First-principles data

crystal; space group; system; functional; remark; result
α-quartz SiO₂; No. 154; Ge_Si–S_O pair, in its lowest form at each charge; r2SCAN; not checked against measurements; "relaxation volume in charge state +1 with the Fermi level at the valence band maximum 14.5 Å3; relaxation volume in charge state +1 with the Fermi level at the conduction band minimum 29.4 Å3"
Ni₂Al₃; No. 164; Os_Ni defect; RPBE on r2SCAN geometries; not checked against measurements; dissolution energy of Os with elemental bulk Os and Ni as reference states 0.93 eV
TiSi2; Fddd; I migration by the interstitial mechanism, at rest I takes a site of Si and pushes that atom out, with a the shortest axis and c the longest, in the fastest direction, along [001], under 1 bar each of HI and H2, as if the solution stayed dilute and no compound formed; PBEsol + harmonic transition-state theory on rescaled r2SCAN geometries and vibrations; "not checked against measurements; the small cell strains the interstitial, raising its energy; the small cell strains the saddle, raising its energy; one saddle of the network is mostly a move of host atoms, with an assumed prefactor; one hop wasn't confirmed by a DFT saddle, so a barrier may be higher"; "log10 permeability in atoms/(m·s) at 100 °C -84.9; log10 permeability in atoms/(m·s) at 400 °C -39.5; log10 permeability in atoms/(m·s) at 800 °C -18.4"
the third intermediate in the aqueous cleavage of the Si-N bond of SiF3-NHSiF3 (a cluster model of silicon nitride) by water (helped by H3PO4); -; "3 further explicit waters, etchant at 1 mol/L, associative path; at this point: adduct"; B3LYP-D4/C-PCM; -; interatomic distance r(Si-N) for the bond to the departing group 1.983 Å
polar orthorhombic (Pca21) Hf0.5Zr0.5O2 with Ba on 6.25% of the cation sites and compensating vacancies on 3.12% of the O sites; -; (111) film at +2% biaxial strain, one quasi-random Hf15Zr15Ba2O62 cell, lowest unconstrained path found for polarization reversal in 32 formula units; LDA; "not checked against measurements; the polar phase is strongly distorted; may be too low"; polarisation switching barrier 42.4 meV per formula unit
hafnon (HfSiO₄); -; P_Si–Ti_Hf pair, charge 0, spin 1/2, about C2v symmetry, nucleus: Ti with 8 O at 2.08 to 2.63 Å, part of the defect and with the most spin; HSE06; "transition-metal guests' couplings missed their lab check; much of the isotropic part may be the PAW potential's error; the orbital term is left out, and may be large"; "smallest-magnitude principal value of the ⁴⁷Ti hyperfine tensor 30.2 MHz; ⁴⁷Ti hyperfine matrix eigenvalue with the second-largest absolute value 30.4 MHz; ⁴⁷Ti principal hyperfine coupling constant (largest in magnitude) 87.4 MHz; core contribution to A_iso(⁴⁷Ti) 64.6 MHz"
amorphous ternary oxide containing indium and gallium in a mole ratio of 1 to 5; -; Ga atom (bonded to 5 O at 1.88 to 2.02 Å) (the higher in coupling of 2 such), defect-free, quenched sample 8; r2SCAN with semicore states; "such values missed their lab check; a learned potential made the glass"; ⁷¹Ga QCC (C_Q) 17.8 MHz
A-La₂O₃; -; C_O defect, net spin 1 μB at charge +5 and 0 μB at charge +4, in a metastable form at charge +4; r2SCAN; "one charge is never the lowest (negative U); an unsure charge correction; such values missed their lab check"; emission FWHM at 0 K for electron capture in charge state +5 0.49 eV